First-principles data

With DFT-LDA, we obtain for Zn₂SSe (No. 122) a calculated energy band gap of 1.37 eV.
Calculations on BaAuZn2Sn (I4mm) with MGGAC yield a calculated energy band gap of 0.00 eV.
Calculations on PtNiZn₂Y₂Ge₄ (No. 21) with LDA (VWN) yield a calculated energy band gap of 0.00 eV.
Calculations on In₃Nb (No. 69) with r²SCAN yield a calculated energy band gap of 0.00 eV.
With r²SCAN, we obtain for CuCo₂Ti₃ (No. 123) a calculated energy band gap of 0.00 eV.
With TPSS, we obtain for HgCu₂GeTe₂SSe (No. 8) a calculated energy band gap of 0.00 eV.
Calculations on W₂Ta₃ (No. 139) with HISS yield a calculated energy band gap of 0.00 eV.
With TASK, we obtain for BaSrMgB2S6 (Cm) (+1% biaxial strain in the (100) plane) a calculated energy band gap of 2.84 eV.
Calculations on Pb₃BaSe₄ (No. 65) (at the lattice parameters of BaPb₃S₄) with HSE yield a calculated energy band gap of 1.00 eV.
Calculations on HgSbP (No. 8) (ε_[010] = -0.8%, uniaxial) with r2SCAN-L yield a calculated energy band gap of 0.00 eV.
With HSE, we obtain for TiIrRhGa (F-43m) a calculated energy band gap of 0.00 eV.
With SCAN+rVV10, we obtain for TiSiC₂ (No. 115) (ε_[100] = +0.8%, uniaxial) a calculated energy band gap of 0.85 eV.
Calculations on BSe (P-3m1) with DFT-LDA yield a calculated energy band gap of 1.71 eV.
Calculations on NiSrSi₂ (No. 166) with optB86b-vdW yield a calculated energy band gap of 0.00 eV.
With HSE, we obtain for Al₅GaSb₃As₃ (No. 156) a calculated energy band gap of 0.56 eV.
Calculations on In₅Sb₃S₃ (No. 25) (at the lattice parameters of In₅Sb₃Se₃) with CAM-B3LYP yield a calculated energy band gap of 2.79 eV.